Nb3Al2C (P4132) by rev-vdW-DF2 → formation enthalpy -0.5 eV per atom
Zr₆N₅O (C2/m) by r²SCAN → formation enthalpy -2.1 eV per atom
Y₃N₂ (R-3m) by PBEsol → formation enthalpy -1.5 eV per atom
CaZnCl₄ (I4₁/a) by PBEsol → formation enthalpy -1.8 eV per atom